{"formula": "a-Ge₃₁S₅₀Se₁₉", "xc": "r²SCAN+rVV10", "remark": "a learned potential made the glass", "density [g/cc]": 3.031, "tensile modulus [GPa]": 14.6, "⟨CN⟩": 2.62, "mean nearest-neighbour bond distance [Å]": 2.269, "energy of formation [eV atom⁻¹]": -0.248}
{"formula": "amorphous Sn56In44 oxide", "xc": "DFT (r2SCAN)", "remark": "a learned potential made the glass", "ε(0)": 15.1}
{"formula": "amorphous Si59B41 oxide", "xc": "r²SCAN+rVV10", "remark": "a learned potential made the glass", "density [g/cc]": 2.074, "tensile modulus [GPa]": 43.3, "mean cationic coordination number ⟨CN⟩": 3.58, "mean nearest-neighbour bond distance [Å]": 1.533, "energy of formation [eV atom⁻¹]": -2.80}
{"formula": "a-Sb₇Se₉₃", "xc": "r²SCAN+rVV10", "remark": "a learned potential made the glass", "density [g/cc]": 4.345, "tensile modulus [GPa]": 11.9, "⟨CN⟩": 2.09, "mean nearest-neighbour bond distance [Å]": 2.418, "energy of formation [eV atom⁻¹]": 0.0575}
{"formula": "a-Sn₀.₈Zn₀.₂O₁.₈", "xc": "r²SCAN with HSE06's shift", "remark": "a learned potential made the glass", "RI at 633 nm": 2.086}
{"formula": "a-Al₀.₄₃Y₀.₃₃Hf₀.₂₄O₁.₆₂", "xc": "r²SCAN with HSE06's shift", "remark": "a learned potential made the glass", "theoretical optical band gap Eg from the Tauc plot [eV]": 5.86, "RI at 633 nm": 1.890}
{"formula": "a-Pb₀.₄₆Ga₀.₄Te₀.₁₄O₁.₃₄", "xc": "DFT (r2SCAN)", "remark": "a learned potential made the glass", "ε(0)": 16.6}
{"formula": "a-Ge₀.₅₅Ba₀.₄₅O₁.₅₅", "xc": "r²SCAN+rVV10", "remark": "a learned potential made the glass", "density [g/cc]": 4.945, "tensile modulus [GPa]": 52.9, "mean cationic coordination number ⟨CN⟩": 5.63, "mean nearest-neighbour bond distance [Å]": 2.378, "energy of formation [eV atom⁻¹]": -2.39}
{"formula": "amorphous Mg36Al35Hf29 oxide", "xc": "r²SCAN with HSE06's shift", "remark": "a learned potential made the glass", "theoretical optical band gap Eg from the Tauc plot [eV]": 5.73, "RI at 633 nm": 1.825}
{"formula": "a-Nb₀.₇₇Ga₀.₂₃O₂.₂₇", "xc": "r²SCAN with HSE06's shift", "remark": "a learned potential made the glass", "theoretical optical band gap Eg from the Tauc plot [eV]": 4.38, "RI at 633 nm": 2.037}
{"formula": "a-SiYOxNy (Si:Y = 77:23, O:N = 66:34)", "xc": "r²SCAN+rVV10", "remark": "a learned potential made the glass", "density [g/cc]": 3.373, "tensile modulus [GPa]": 128, "mean cationic coordination number ⟨CN⟩": 4.57, "mean nearest-neighbour bond distance [Å]": 1.899, "energy of formation [eV atom⁻¹]": -2.45}
{"formula": "a-Al₀.₄₉Zr₀.₂₄Sr₀.₂₁Hf₀.₀₆O₁.₅₄₅", "xc": "r²SCAN with HSE06's shift", "remark": "a learned potential made the glass", "theoretical optical band gap Eg from the Tauc plot [eV]": 5.47, "RI at 633 nm": 1.834}
{"formula": "a-Hf₀.₄₉Zr₀.₃₄Te₀.₁₇O₂", "xc": "DFT (r2SCAN)", "remark": "a learned potential made the glass", "ε(0)": 19.5}
{"formula": "a-SiBCaOxNy (Si:B:Ca = 57:30:13, O:N = 48:52)", "xc": "r²SCAN+rVV10", "remark": "a learned potential made the glass", "density [g/cc]": 2.603, "tensile modulus [GPa]": 116, "mean cationic coordination number ⟨CN⟩": 3.96, "mean nearest-neighbour bond distance [Å]": 1.800, "energy of formation [eV atom⁻¹]": -1.89}
{"formula": "amorphous As40Sb18Se29S13", "xc": "r²SCAN+rVV10", "remark": "a learned potential made the glass", "density [g/cc]": 4.632, "tensile modulus [GPa]": 18.8, "⟨CN⟩": 2.61, "mean nearest-neighbour bond distance [Å]": 2.508, "energy of formation [eV atom⁻¹]": -0.0417}
{"formula": "a-Ta₀.₇₄Ge₀.₂₆O₂.₃₇", "xc": "DFT (r2SCAN)", "remark": "a learned potential made the glass", "ε(0)": 14.9}